Computed values

We ran HSE06 on Au on Ga's site in β-Ga2O3 (C2/m) (on the 4i site with 6 O neighbours at a mean 2.00 Å) and found that its shortest Au–O separation, defect charge +2 is 1.98 Å, its Au off-site displacement, q = +2 is 0.07 Å, its shortest Au–O separation, defect charge +1 is 1.98 Å, its Au off-site displacement, q = +1 is 0.07 Å, its shortest Au–O separation, defect charge 0 is 1.98 Å and its Au off-site displacement, q = 0 is 0.06 Å. When Au on Y's site in cubic Y2O3 (Ia-3) (on the 24d site with 6 O neighbours at a mean 2.28 Å) is calculated with HSE06, the shortest Au–O separation, defect charge -2 is 2.02 Å and the Au off-site displacement, q = -2 is 1.16 Å. When Au_Si in α-quartz SiO2 (P3221) is calculated with DD-RSH-CAM (remark: this charge state isn't settled), the shortest Au–O separation, defect charge +3 is 1.86 Å, the Au off-site displacement, q = +3 is 1.69 Å, the shortest Au–O separation, defect charge +2 is 1.88 Å, the Au off-site displacement, q = +2 is 1.69 Å, the shortest Au–O separation, defect charge 0 is 1.89 Å and the Au off-site displacement, q = 0 is 0.20 Å. We ran DD-RSH-CAM on Au on Zn's site in Zn2SnO4 (P4122) (on the 4c site with 4 O neighbours at a mean 1.99 Å) and found that its shortest Au–O separation, defect charge +3 is 1.92 Å, its Au off-site displacement, q = +3 is 0.98 Å, its shortest Au–O separation, defect charge +1 is 2.05 Å, its Au off-site displacement, q = +1 is 0.01 Å, its shortest Au–O separation, defect charge 0 is 2.00 Å and its Au off-site displacement, q = 0 is 0.46 Å. We ran HSE06 on Au_Zr in monoclinic ZrO2 and found that its shortest Au–O separation, defect charge +1 is 1.95 Å, its Au off-site displacement, q = +1 is 0.30 Å, its shortest Au–O separation, defect charge -1 is 1.95 Å, its Au off-site displacement, q = -1 is 0.79 Å, its shortest Au–O separation, defect charge -2 is 2.05 Å and its Au off-site displacement, q = -2 is 0.71 Å. When Au on Zr's site in HfZrO4 (P21) (an ordered alloy) is calculated with r2SCAN, the shortest Au–O separation, defect charge -3 is 2.07 Å and the Au off-site displacement, q = -3 is 1.06 Å. We ran DD-RSH-CAM on Au_Ti in rutile TiO2 and found that its shortest Au–O separation, defect charge -3 is 2.20 Å and its Au off-site displacement, q = -3 is 0.00 Å. When Au_i in alpha-Al2O3 is calculated with r2SCAN (remark: the guest may have taken a host atom's site), the shortest Au–O separation, defect charge +5 is 1.96 Å, the shortest Au–O separation, defect charge +4 is 1.97 Å, the shortest Au–O separation, defect charge +3 is 2.03 Å, the shortest Au–O separation, defect charge +2 is 2.04 Å and the shortest Au–O separation, defect charge +1 is 2.03 Å. When Au_Hf in HfO2 (P42/nmc) is calculated with DD-RSH-CAM (remark: this charge state isn't settled), the shortest Au–O separation, defect charge +3 is 1.90 Å, the Au off-site displacement, q = +3 is 0.29 Å, the shortest Au–O separation, defect charge -1 is 1.96 Å, the Au off-site displacement, q = -1 is 0.43 Å, the shortest Au–O separation, defect charge -2 is 2.10 Å and the Au off-site displacement, q = -2 is 0.22 Å. When Au_Si in zircon-type ZrSiO4 is calculated with r2SCAN, the shortest Au–O separation, defect charge -2 is 1.94 Å, the Au off-site displacement, q = -2 is 0.73 Å, the shortest Au–O separation, defect charge -3 is 1.94 Å and the Au off-site displacement, q = -3 is 0.91 Å. We ran DD-RSH-CAM on Au_Cu in Cu2O (Pn-3m) and found that its shortest Au–O separation, defect charge 0 is 2.01 Å and its Au off-site displacement, q = 0 is 0.00 Å. We ran HSE06 on Au on Mg's site in MgO (Fm-3m) and found that its shortest Au–O separation, defect charge +3 is 1.99 Å, its Au off-site displacement, q = +3 is 0.00 Å, its shortest Au–O separation, defect charge +2 is 2.02 Å, its Au off-site displacement, q = +2 is 0.00 Å, its shortest Au–O separation, defect charge +1 is 2.17 Å and its Au off-site displacement, q = +1 is 0.00 Å.